Simulation summary

Formula & Space group & Method & Remark & Energy relative to the composition-weighted average of Sn$_4$GeC$_3$ and Zr$_4$GeC$_3$ in their P$\bar{4}$3m forms [meV per atom] \\
\hline
C$_3$GeSn$_2$Zr$_2$ & #35 & r2SCAN & doubtful: it includes the strain energy of another functional's geometry & 45.85 \\